DFT results

compound & case & method & remark & thermochemical threshold energy at 0 K [eV] \\
\hline
gas-phase dissociative electron attachment e⁻ + CpH → C5H5⁻ (SMILES [C]1=CCC=C1) + H & parent molecule: cyclopentadiene & PBE0-D3(BJ)//ωB97X-D3(BJ) & not checked against measurements & 3.85 \\
the gas-phase dissociative ionization e⁻ + B(GeH3)Cl2 → BCl2⁺ + GeH3 + 2 e⁻ & - & ωB97M-V//ωB97X-D3(BJ) & not checked against measurements & 10.70 \\
the gas-phase dissociative ionization e⁻ + RuOF3 → RuOF2 + F⁺ + 2 e⁻ & - & r2SCAN-D4//ωB97X-D3(BJ) & not checked against measurements & 21.00 \\
the gas-phase dissociative electron attachment e⁻ + SiH(NMe2) → SiH + NMe2⁻ & - & B2GP-PLYP-D3(BJ)//ωB97X-D3(BJ) & not checked against measurements & 3.61 \\
gas-phase dissociative electron attachment e⁻ + SnH2Me2 → SnH2Me⁻ + CH3 & - & CCSD(T)//ωB97X-D3(BJ) & not checked against measurements & 1.22 \\
gas-phase dissociative electron attachment e⁻ + GaMe3(NHMe2) → GaMe3⁻ + HNMe2 & - & B2GP-PLYP-D3(BJ)//ωB97X-D3(BJ) & not checked against measurements & 1.10 \\
the gas-phase dissociative ionization e⁻ + AlMe2(O2CH) → AlMe(O2CH)⁺ + CH3 + 2 e⁻ & - & PBE0-D3(BJ)//ωB97X-D3(BJ) & not checked against measurements & 9.94 \\
H atom elimination from SnH(SiH3) upon gas-phase electron capture to leave the Sn(SiH3)⁻ anion & - & B2GP-PLYP-D3(BJ)//ωB97X-D3(BJ) & not checked against measurements & 0.99 \\
the gas-phase dissociative ionization e⁻ + GaMe(O2CH) → GaMe + O2CH⁺ (rearranged) + 2 e⁻ & - & CCSD(T)//ωB97X-D3(BJ) & not checked against measurements & 10.68 \\
the gas-phase dissociative ionization e⁻ + Rh(O)H → RhH + O⁺ + 2 e⁻ & - & B2GP-PLYP-D3(BJ)//ωB97X-D3(BJ) & not checked against measurements & 17.63 \\
gas-phase dissociative electron attachment e⁻ + Ir(NMe2)2 → Ir(NMe2)⁻ + NMe2 & - & r2SCAN-D4//ωB97X-D3(BJ) & not checked against measurements & 2.54 \\
gas-phase ion-pair formation e⁻ + GaH2(SiMe3) → GaH(SiMe3)⁺ + H⁻ + e⁻ & - & ωB97M-V//ωB97X-D3(BJ) & not checked against measurements & 8.34 \\
gas-phase reaction e + CClI → CCl + I⁺ + 2e & - & PBE0-D3(BJ)//ωB97X-D3(BJ) & - & 12.37 \\
gas-phase dissociative ionization e⁻ + Ru(CNMe) → Ru⁺ + CNMe + 2 e⁻ & CNMe: methyl isocyanide & ωB97M-V//ωB97X-D3(BJ) & not checked against measurements; unsure, as CCSD(T) disagrees; an atom's spin-orbit lowering may be too small & 8.62 \\
gas-phase dissociative ionization e⁻ + BMe3(NCMe) → BMe2(NCMe)⁺ + CH3 + 2 e⁻ & NCMe: acetonitrile & r2SCAN-D4//ωB97X-D3(BJ) & not checked against measurements & 8.14 \\
gas-phase DEA channel Al(SiCl3)Cl2 + e⁻ → AlCl2⁻ + SiCl3 & - & r2SCAN-D4//ωB97X-D3(BJ) & not checked against measurements & 0.64 \\
gas-phase reaction e + Si(O)H → SiH + O⁺ + 2e & - & r2SCAN-D4//ωB97X-D3(BJ) & not checked against measurements & 19.92 \\
gas-phase dissociative ionization e⁻ + InCl3(thf) → InCl3⁺ + THF + 2 e⁻ & thf: tetrahydrofuran & PBE0-D3(BJ)//ωB97X-D3(BJ) & not checked against measurements & 11.93 \\
the gas-phase ion-pair formation e⁻ + guan → (CH3)2NC(N)NCH(CH3)2⁺ (rearranged) + iPr⁻ + e⁻ & parent molecule: the neutral radical of the N,N'-diisopropyl-2-dimethylamidoguanidinato ligand & r2SCAN-D4//ωB97X-D3(BJ) & not checked against measurements & 8.09 \\
Rh⁺ + PF3 + 2e⁻ product channel in the electron ionization of gas-phase Rh(PF3) & - & r2SCAN-D4//ωB97X-D3(BJ) & not checked against measurements; an atom's spin-orbit lowering may be too small & 10.03 \\
the gas-phase dissociative ionization e⁻ + MgH(OiPr) → MgH⁺ + OiPr + 2 e⁻ & - & r2SCAN-D4//ωB97X-D3(BJ) & not checked against measurements & 11.04 \\
the gas-phase dissociative ionization e⁻ + Mo(EtCp)(CO) → Mo(CO)⁺ + EtCp + 2 e⁻ & - & PBE0-D3(BJ)//ωB97X-D3(BJ) & not checked against measurements & 10.45 \\
the gas-phase dissociative ionization e⁻ + InCl3(CO) → InCl3⁺ + CO + 2 e⁻ & - & r2SCAN-D4//ωB97X-D3(BJ) & not checked against measurements & 11.15 \\
dissociative electron capture by SbO yielding Sb⁻ + O in the gas phase & - & PBE0-D3(BJ)//ωB97X-D3(BJ) & not checked against measurements & 2.96 \\